DFT results

| Formula | Case | Functional | Remark | Result |
|---|---|---|---|---|
| clean molybdenum (110) surface | WF6 adsorbed, supercell area of 1.12 nm² | r2SCAN+rVV10 | the adsorbed molecule has a nearly broken bond | adsorption-induced dipole moment per cell, positive if its positive end points away from the surface -0.47 e Å; work-function shift on adsorption 0.73 eV; ΔE_ZPE of adsorption -0.03 eV; entropy of adsorption in the harmonic approximation at 250 °C and 1 bar -166 J/(mol K) |
| a-InGaZnO (In:Ga:Zn = 10:1:1) | In atom (neighbours O at 2.10, 2.11, 2.15, 2.27 and 2.34 Å; H at 1.89 Å; nearest metal Zn at 2.93 Å; 1.89 Å from the defect) at interstitial H (charge -1; as H on metal; nearest metals In at 1.9 Å, In at 1.9 Å, In at 2.4 Å, Zn at 2.7 Å and In at 3.0 Å) | LAK ΔSCF on r2SCAN geometries | not checked against measurements; a learned potential made the glass; usually not the lowest form at this charge; without the cell's charged background, about 0.2 eV higher per unit of positive charge | In 3d XPS binding energy shift vs. the mean over In atoms in the defect-free film -0.43 eV |
| amorphous In-Zn oxide (In:Zn = 1:3) | O atom (bonded to 1 In and 3 Zn at 1.90 to 2.13 Å), defect-free, quenched sample 2 | r2SCAN meta-GGA | such values missed their lab check; a learned potential made the glass | electric quadrupole coupling constant C_Q of the O-17 nucleus 1.77 MHz; η (EFG) 0.60 |
| alpha-Si3N4 | point defect Ce_{Si}, 6c Wyckoff site, 4 N neighbors, mean distance 1.74 Å | r2SCAN meta-GGA | this charge state isn't settled | shortest Ce–N separation, defect charge +2 2.04 Å; Δr(Ce) from the lattice site, q = +2 0.48 Å |